DFT results

## a-Be0.6Si0.4O1.4/GaN
r²SCAN with hybrid band edges results
remark: a learned potential made the glass; this method failed a lab check: barrier for electrons
CBO (Be0.6Si0.4O1.4 minus GaN): 3.76 eV

## ScIn3 on O-terminated diamond(111)
r²SCAN with HSE06 band edges results
remark: this method failed its lab check
electron barrier height: 4.29 eV
hole barrier height: 1.01 eV

## Gd/Si(111) interface
r²SCAN with HSE06 band edges results
remark: 4f levels left out
electron barrier height: 0.30 eV
hole barrier height: 0.82 eV
lab value: Gd on Si: Schottky barrier for electrons = 0.37 eV (n-type; contact is a silicide of the listed metal)

## In/GaAs(110) interface
r²SCAN with HSE06 band edges results
remark: this method failed a lab check: a barrier's change between two contacts on one III–V crystal; this method failed a lab check: a barrier's change between two nitrides or other such compounds on Si or Ge
electron barrier height: 0.89 eV
hole barrier height: 0.33 eV
lab value: In on GaAs: Schottky barrier for electrons = 0.83 eV (300 K, n-type, highest reported value), Schottky barrier for holes = 0.55 eV (single crystal, (110) face, in situ cleaved, p-type, UPS)

## MgEr/c-BN(001) interface
r²SCAN with HSE06 band edges results
remark: this method failed its lab check; 4f levels left out
electron barrier height: 3.60 eV
hole barrier height: 2.18 eV

## Ga/AlN(000-1) interface
r²SCAN with HSE06 band edges results
remark: this method failed its lab check
electron barrier height: 2.53 eV
hole barrier height: 3.07 eV

## V2O5(001) (shcherbinaite structure) with a Cu(111) overlayer
r²SCAN+rVV10 with HSE06 band edges results
electron barrier height: 0.47 eV

## ZrO2-ended BaZrO3(001) (cubic perovskite structure) with an Ir(111) overlayer
r²SCAN+rVV10 with HSE06 band edges results
electron barrier height: 2.29 eV

## I41/amd Mo2N(001) on F-43m InAs(100)
r²SCAN+rVV10 with HSE06 band edges results
remark: this method failed a lab check: a barrier's change between two metals on one substrate
electron barrier height: -0.14 eV
hole barrier height: 0.43 eV

## cubic LaMg(100) on top of cubic CaTe(100)
r²SCAN+rVV10 with HSE06 band edges results
remark: this method failed a lab check: a barrier's change between two metals on one substrate
electron barrier height: 0.09 eV
hole barrier height: 1.93 eV

## orthorhombic HfSi2(021) on top of tetragonal Ga2AsP(112) [zincblende (110)]
r²SCAN+rVV10 with HSE06 band edges results
remark: this method failed a lab check: a barrier's change between two metals on one substrate
electron barrier height: 0.83 eV
hole barrier height: 0.93 eV

## RhO2/diamond(001) interface
r²SCAN with HSE06 band edges results
remark: this method failed its lab check
electron barrier height: 3.62 eV
hole barrier height: 1.67 eV

## RuAl/6H-SiC(000-1) interface
r²SCAN with HSE06 band edges results
remark: this method failed its lab check
electron barrier height: 2.05 eV
hole barrier height: 0.86 eV

## ZrCr2/3C-SiC(110) interface
r²SCAN with HSE06 band edges results
remark: this method failed its lab check
electron barrier height: 0.23 eV
hole barrier height: 2.00 eV

## hexagonal Zr(0001) on top of orthorhombic V2MoO8(010)
r²SCAN+rVV10 with HSE06 band edges results
remark: this method failed a lab check: a barrier's change between two metals on one substrate
electron barrier height: -0.18 eV
hole barrier height: 2.13 eV

## Pnma PtGe(001) on Fm-3m Mg2Sn(110)
r²SCAN+rVV10 with HSE06 band edges results
remark: this method failed a lab check: a barrier's change between two metals on one substrate
electron barrier height: 0.03 eV
hole barrier height: 0.01 eV